Crystal & Symmetry & Theory & Result \\
\hline
Hf3W2MoB4 & Amm2 & r²SCAN & net magnetization 0.00 μB per atom \\
Cu2HgSnTe3S & Cm & r²SCAN & D_calc 6.42 g/cm3; formation energy ΔEcp relative to the most competing phases 35 meV atom⁻¹; E_coh 2.88 eV atom⁻¹; density of states at the Fermi level 0.02 per eV per atom \\